A F interstitial (F_{i}) in bixbyite indium sesquioxide [Ia-3, No. 206] was studied in HSE06 (remark: a lower state may be missing; the carriers may be the host's own; a charge may not be stable; a further charge may be stable; this method missed its lab check), where its most positive stable charge state equals 1 e.
cubic cobalt disilicide [Fm-3m, No. 225] (C1 (fluorite) structure, balanced biaxial tensile strain in (110), out-of-plane lattice spacing relaxed) was studied in r²SCAN, where its min. phonon freq. (4% biaxial strain, small-supercell q-points, excl. Γ acoustic modes, imaginary if < 0) equals 0.90 THz.
normal O site near the interface of an amorphous HfO2 film on amorphous In2O3 (2.6 Å into the amorphous In2O3 from interface 2, total charge +1, reaction: O-H → H on another O, sought towards the channel's middle) was studied in r²SCAN (remark: one path at one site in one model; not checked against measurements), where its forward activation energy equals 0.11 eV.
Within r2SCAN with HSE06 band edges, Si on O's site in HfO2 [Pca21] (on the 4a site with 3 Hf + 1 O neighbours at a mean 2.21 Å) is found to have a ZPL energy for hole capture by the +2 charge state of 3.05 eV, a dFC (hole capture, initial charge state +2) of 0.98 eV, a mean energy of the phonons coupled to hole capture by a centre of charge +2 of 62 meV, a classical NMP hole-capture barrier (initial charge state +2) of 1.08 eV and an emission linewidth at room temperature for hole capture by the +2 charge state of 0.64 eV.